Calculated properties

We ran r²SCAN on Cu7Mn [Fm-3m] and found that its strongest Raman line efficiency is 0 ×10⁻⁹ per cm per sr and its total Raman efficiency is 0 ×10⁻⁹ per cm per sr.
We ran r²SCAN on GdRh3C [Pm-3m] and found that its strongest Raman line efficiency is 0 ×10⁻⁹ per cm per sr and its total Raman efficiency is 0 ×10⁻⁹ per cm per sr.
When rock salt tin arsenide is calculated with r²SCAN, the strongest Raman line efficiency is 0 ×10⁻⁹ per cm per sr and the total Raman efficiency is 0 ×10⁻⁹ per cm per sr.
When Ta3TiC4 [Pm-3m] is calculated with r²SCAN, the strongest Raman line efficiency is 0 ×10⁻⁹ per cm per sr and the total Raman efficiency is 0 ×10⁻⁹ per cm per sr.
Experiment gives MgO (Fm-3m) an electronic permittivity of 2.95 (NaCl type, infrared reflectivity oscillator fit). We ran r²SCAN on magnesia and found that its strongest Raman line efficiency is 0 ×10⁻⁹ per cm per sr, its total Raman efficiency is 0 ×10⁻⁹ per cm per sr and its mean electronic permittivity is 3.00.
We ran r²SCAN on L12 Ir3Hf and found that its strongest Raman line efficiency is 0 ×10⁻⁹ per cm per sr and its total Raman efficiency is 0 ×10⁻⁹ per cm per sr.
We ran r²SCAN on L12 Zn3Mn [Pm-3m] and found that its strongest Raman line efficiency is 0 ×10⁻⁹ per cm per sr and its total Raman efficiency is 0 ×10⁻⁹ per cm per sr.
When Co3Fe5 [Im-3m] is calculated with r²SCAN, the strongest Raman line efficiency is 0 ×10⁻⁹ per cm per sr and the total Raman efficiency is 0 ×10⁻⁹ per cm per sr.
We ran r2SCAN+rVV10 on neodymium monotelluride [Fm-3m] and found that its strongest Raman line efficiency is 0 ×10⁻⁹ per cm per sr and its total Raman efficiency is 0 ×10⁻⁹ per cm per sr.
When InYb [Pm-3m] is calculated with r²SCAN, the strongest Raman line efficiency is 0 ×10⁻⁹ per cm per sr and the total Raman efficiency is 0 ×10⁻⁹ per cm per sr.
We ran r²SCAN on MnV [Pm-3m] and found that its strongest Raman line efficiency is 0 ×10⁻⁹ per cm per sr and its total Raman efficiency is 0 ×10⁻⁹ per cm per sr.
When B2 CdSc [Pm-3m] is calculated with r²SCAN, the strongest Raman line efficiency is 0 ×10⁻⁹ per cm per sr and the total Raman efficiency is 0 ×10⁻⁹ per cm per sr.
Experimentally, CdS (P63mc) has an electronic permittivity of 5.23. We ran r²SCAN on NaCl-type cadmium(II) sulfide and found that its strongest Raman line efficiency is 0 ×10⁻⁹ per cm per sr, its total Raman efficiency is 0 ×10⁻⁹ per cm per sr and its mean electronic permittivity is 7.76.
We ran r²SCAN on PtFe7 [Im-3m] and found that its strongest Raman line efficiency is 0 ×10⁻⁹ per cm per sr and its total Raman efficiency is 0 ×10⁻⁹ per cm per sr.
When B2 NiGa [Pm-3m] is calculated with r²SCAN, the strongest Raman line efficiency is 0 ×10⁻⁹ per cm per sr and the total Raman efficiency is 0 ×10⁻⁹ per cm per sr.
We ran r²SCAN on rock salt cadmium selenide and found that its strongest Raman line efficiency is 0 ×10⁻⁹ per cm per sr and its total Raman efficiency is 0 ×10⁻⁹ per cm per sr.